DFT results

Compound	Space group	Case	Method	Remark	Theoretical band gap Eg [eV]	observed
TlPd₂TiO₅	P4mm	-	DFT-r2SCAN	-	0.0	-
HoIr₃B	Pm-3m	-	DFT-PBEsol	4f levels left out	0.0	-
ScBi₃As₄	P3m1	-	r2SCAN+rVV10	-	0.0	-
SrZrO₃	Imma	-	DD-r2SCANH with spin-orbit coupling	-	6.2	-
Cu₂C	P2₁/m	-	DFT-r2SCAN	-	0.0	-
CoMo₂F₁₂	P-1	-	r2SCAN+U+rVV10	-	1.7	-
CuNi₂O₃	C2/m	-	r2SCAN+U	-	1.3	-
SiO₂	Pa-3	-	r2SCAN0	-	8.7	SiO2 (α-quartz, P3121): band gap = 8.9 eV
Y₄B₃	Pmmm	NSP calculation	DFT-r2SCAN	-	0.0	-
WCo₂Pt	Fm-3m	-	DFT-r2SCAN	-	0.0	-
Rb₇Li₅Cd₃Mn₂Fe₂Se₁₄	F222	-	DFT-HSE06	-	2.3	-
MnZn₂Ga₂P₄	I-42m	-	r2SCAN+rVV10	-	0.8	-